Calculated properties

Crystal & Space group & System & Method & Result \\
\hline
HfCo₄Ru & F-43m, No. 216 & - & r2SCAN & Hf magnetic moment -0.30 Bohr magnetons; Co magnetic moment 1.85 Bohr magnetons; Ru magnetic moment 1.29 Bohr magnetons \\
Sc5Rh4Pd & P4/mmm & - & r2SCAN & elastic modulus c11 217 GPa; elastic modulus c12 88.4 GPa; elastic modulus c13 130 GPa; elastic modulus c33 162 GPa; elastic modulus c44 55.2 GPa; elastic modulus c66 52.2 GPa \\
TlLaP₂S₆ & P2₁/c, No. 14 & - & r²SCAN+rVV10 & CBM effective mass 3.80 m0 \\
SrTe₂ & I4/mcm, No. 140 & - & r²SCAN+rVV10 & bulk modulus 37 GPa \\
KBaHg₆ & P-6m2, No. 187 & - & r2SCAN & lightness (L*) 62; CIE 1976 a* coordinate 28; b* value -18; CIELAB chroma C* 33 \\
ordered Cs₀.₅Rb₀.₅CuS & P2₁/m, No. 11 & - & r²SCAN+rVV10 & B/G 2.68; longitudinal sound velocity v_L 2.90 km s⁻¹; v_t 1.45 km s⁻¹; mean sound velocity v_m 1.63 km s⁻¹; Debye temperature 154 K; amorphous limit of the lattice thermal conductivity 0.33 W/(m K) \\
Tl₃Ce₃NpS₈ & R-3m, No. 166 & - & r²SCAN+rVV10 & formation enthalpy -1.69 eV per atom \\
CsNaSeO₄ & P6₃, No. 173 & - & r2SCAN & effective mass of electrons in the (001) plane 0.56 m0; conduction-band effective mass along c 0.57 m0 \\
α-vanadyl sulfate & - & - & r²SCAN+U+rVV10 & fully spin-polarised energy range at the top of the valence band 1.34 eV; onset of opposite-spin states above the bottom of the conduction band 0.77 eV \\
Sc₃Cu₂Ge₄ & C2/m, No. 12 & - & r2SCAN & resistivity–mean free path product along the worst axis 34.1 ×10⁻¹⁶ Ω m² \\
CaMn₄P₁₂ & Im-3, No. 204 & - & r2SCAN & volume-normalised absorption cross-section of a small spherical particle in water over 400–700 nm 6.7 μm²/μm³; volume-normalised absorption cross-section of a small spherical particle in water over 700–1350 nm 5.0 μm²/μm³ \\
barium bromosilicate & C2/c, No. 15 & - & r²SCAN+rVV10 & average Bader volume per Ba atom 26.1 Å^3; average Bader volume per Si atom 2.9 Å^3; average Bader volume per O atom 17.3 Å^3; average Bader volume per Br atom 37.5 Å^3 \\
Ca₃ZnAl₃Sn₂ & P-62m, No. 189 & - & r2SCAN & bulk modulus 54 GPa \\
Nb₂FeSi₃ & P6₃/mmc, No. 194 & - & r2SCAN & elastic modulus c11 393 GPa; elastic modulus c12 144 GPa; elastic modulus c13 123 GPa; elastic modulus c33 518 GPa; elastic modulus c44 148 GPa \\
Eu₃Pd₂Sn₂ & Pbcm, No. 57 & 151Eu Mössbauer spectrum & r2SCAN & average isomer shift relative to EuF₃ -8.0 mm/s \\
Sr2Mn(OH)6 & P21/c & - & r²SCAN+U & effective mass m_n* for electrons 6° away from the a axis 0.43 m0; conduction-band effective mass normal to that direction 0.44 m0 \\